amorphous multicomponent oxide with In, Ga and Zn cations in a mole ratio of 1:2:1, H atom (neighbours Ga at 1.61 Å (which has 4 O); nearest O at 2.58 and 2.63 Å) at interstitial H (charge -1; as H on metal; nearest metals Ga at 1.6 Å, Ga at 2.7 Å, Zn at 2.7 Å, Zn at 3.0 Å and Zn at 3.3 Å); LAK on r²SCAN geometries (remark: such values missed their lab check, which had only other elements; a learned potential made the glass; usually not the lowest form at this charge); ²H quadrupolar coupling constant (C_Q) 0.064 MHz; electric field gradient asymmetry parameter 0.05